Simulation summary

Within HSE, ordered Zn₀.₅Hg₀.₅Se₀.₅Te₀.₅ (space group P3m1) (+3% biaxial strain in the (001) plane, other dimensions held) is found to have a calculated band gap of 0.2 eV. YInSSe (space group R3m) was studied in mTASK, where its calculated band gap equals 1.7 eV.